## rearranged form of amorphous HfO2 with F, then modified (added HF: 6.7 per nm²), recoil ejection of HfF5 from the surface, kick along the outward normal to the group HfF5 as a whole with ligands that it shared with its neighbours, which has 2 Hf-F and 3 F-Hf bonds to the surface and whose Hf lies 1.62 Å below the highest atom, 1.19 nm² cell at 0 K, one trajectory after a recoil of 12.83 eV
r2SCAN molecular dynamics results
remark: may be off, as the trajectory didn't conserve energy well; a learned potential made the glass
force on HfF₅ at 17.8 fs (positive back toward the surface): 5.24 eV/Å
force on HfF₅ at 37.3 fs (positive back toward the surface): 3.20 eV/Å
force on HfF₅ at 58.3 fs (positive back toward the surface): 0.96 eV/Å
force on HfF₅ at 79.3 fs (positive back toward the surface): 0.62 eV/Å
force on HfF₅ at 101.8 fs (positive back toward the surface): 0.91 eV/Å
force on HfF₅ at 125.8 fs (positive back toward the surface): 0.72 eV/Å